{"compound": "interface-adjacent O vacancy for o-Hf0.5Zr0.5O2(100) on a-Al2O3", "system": "a-Al2O3 side, 4.2 Å from interface 1, site with 3 Al nearest neighbors", "method": "HSE06", "remark": "one site in one model; shallow levels aren't counted; a lower structure may be missing", "stable charge with the Fermi level at the VBM of orthorhombic Hf0.5Zr0.5O2 [e]": 2, "stable charge with the Fermi level at the CBM of orthorhombic Hf0.5Zr0.5O2 [e]": 0.00}
{"compound": "O vacancy with added F near the interface of orthorhombic Hf0.5Zr0.5O2(100) on amorphous SiO2", "system": "in o-Hf0.5Zr0.5O2, 1.8 Å away from interface 1", "method": "TASK", "remark": "one site in one model; shallow levels aren't counted", "stable charge with the Fermi level at the VBM of orthorhombic Hf0.5Zr0.5O2 [e]": 1, "stable charge with the Fermi level at the CBM of orthorhombic Hf0.5Zr0.5O2 [e]": 0.00}